First-principles data

Cu2ZnSn0.75Ge0.25S4 in No. 31, randomly substituted solid solution / r²SCAN / avg. NN spacing (Sn–S): 2.43 angstrom / avg. NN spacing (Ge–S): 2.27 angstrom
intermetallic YMgCu4 in No. 216, dilute Si impurity / r²SCAN (remark: it replaces Cu) / E_sol at the solubility limit: 0.53 eV / volume change: 0.1 Å³ per solute atom
Nb1.5Ti1.5B4 in Immm, random alloy / r²SCAN / ΔH_f: -0.95 eV/atom
Li4GeO4 in Cmcm, F on O's site, site 8f at 0 0.2 0.51 / r2SCAN with HSE06 band edges / number of unpaired electrons (q = +1): 0.00 / number of unpaired electrons (q = 0): 1 / number of unpaired electrons (q = -1): 0.00
W2Zn2SrBa3O12 in No. 160, H_i defect / r2SCAN with HSE06 band edges (remark: further charges may be stable) / transition level ε(+1/0) measured from the VBM: 3.66 eV / transition level ε(+1/0) measured down from the CBM: 0.82 eV
kesterite copper zinc tin sulphide, single Cu ↔ Zn site swap, charge: 0 / r²SCAN / defect formation energy E_form of a closely spaced antisite pair: 0.24 eV
Be2Si2As3P in C2, (11-1) surface, ending in SiAs over BeAs, from the bulk band edges / HSE / electron affinity: 4.08 eV
cesium cadmium gold sulfide (CsCdAuS2) in No. 67, (010) surface, half a plane of Cs termination above S, from the bulk band edges / r2SCAN+rVV10 / electron affinity: 0.25 eV
hexagonal lanthanum sesquioxide, Hf_La-V_La complex / HSE (remark: shallow levels aren't counted) / highest stable q: 1 e
LaPS (101) surface in No. 62, La termination above LaS / r²SCAN / surface formation energy: 0.60 J/m2
Pb0.867Ag0.133Te in No. 225, randomly substituted solid solution / r2SCAN+rVV10 / ΔH_f: -0.39 eV/atom
polar orthorhombic hafnium(IV) oxide in No. 29, Al_Hf-Sr_Hf complex / PBE0 (remark: the host may rearrange around Al_Hf–Sr_Hf(0)) / binding energy E_b (Al_Hf⁰ + Sr_Hf⁰ → (Al_Hf–Sr_Hf)⁰, positive if bound): 1.26 eV
magnesium cadmium oxide (Mg2CdO3) in No. 164, Al_Mg defect / DD-RSH-CAM (remark: further charges may be stable) / transition level ε(+1/0) measured from the VBM: 4.97 eV / transition level ε(+1/0) measured down from the CBM: 0.03 eV
half-Heusler HfPdSn in F-43m, (110) surface, ending in HfPdSn over HfPdSn, from the bulk band edges / r²SCAN / electron affinity: 4.01 eV
NpCl3F in No. 12 / r2SCAN+rVV10 / theoretical E_gap: 1.17 eV
V3P4S12 (13-3) surface in No. 5, 2 P termination above 2 S / r2SCAN+rVV10 / vacuum work function: 5.87 eV
rock-salt calcium monosulfide, La_Ca defect / r2SCAN with HSE06 band edges / transition level ε(+1/0) measured from the VBM: 3.37 eV / transition level ε(+1/0) measured down from the CBM: 0.05 eV
sodium hafnium fluoride (Na5Hf2F13) in No. 12, F_i defect / DD-RSH-CAM (remark: further charges may be stable) / transition level ε(+1/0) measured from the VBM: 2.35 eV / transition level ε(+1/0) measured down from the CBM: 11.20 eV / transition level ε(0/-1) measured from the VBM: 5.30 eV / transition level ε(0/-1) measured down from the CBM: 8.25 eV
scandium sesquioxide in No. 206, Ni interstitial migration, bixbyite, +2 charge state, unpaired electrons: 2 / HSE / barrier to long-range migration in three dimensions: 1.87 eV
Si2N2O in Cmc21, F on O's site / r²SCAN / metastable transition level ε(+1/0) measured from the VBM: 3.77 eV / metastable transition level ε(0/-1) measured from the VBM: 2.57 eV
titanium tin oxide (TiSn9O20) in No. 12, (010) surface, 5 O termination above TiSn9O10, from the bulk band edges / HSE / electron affinity: 5.77 eV
quartz (silicon(IV) oxide) in No. 154, Al_Si-N_O complex / PBE0 (remark: the host may rearrange around Al_Si–N_O(+2)) / binding energy E_b (Al_Si⁺¹ + N_O⁺¹ → (Al_Si–N_O)⁺², positive if bound): 2.28 eV
ThH2Br2 in No. 166 / r2SCAN+rVV10 / monolayer E_vac − E_VBM: 7.41 eV / single-layer electron affinity: 4.02 eV / out-of-plane distance between a layer's outermost nuclei: 4.41 angstrom / single-layer strain on separation from the parent crystal: 0.0 % / bulk layer spacing d: 8.16 angstrom / minimum interlayer atom–atom distance: 3.75 angstrom
Cu2MgSiSe4 in I-42m, (001) surface, ending in half a plane of Cu over 2 Se, from the bulk band edges / r²SCAN / IP: 4.85 eV